DFT results

- bare TiN(100), reaction HCOOH → O2CH* + H* (by O-H scission, with the H going to the surface's N), 1.16 nm² cell: r2SCAN+rVV10 q_Bader of the reacting Ti atom at the transition state 1.91 e, q_Bader of the reacting N atom at the transition state -1.81 e, q_Bader of the reacting H atom at the transition state 0.58 e